Calculated properties

Calculations on H2 adsorbed on Mo(321) precovered with 13.5 H per nm² (1.11 nm² cell) with rev-vdW-DF2 yield a shortest bond from adsorbate H to surface Mo of 1.95 Å and a H-H bond length within the adsorbate of 0.83 Å.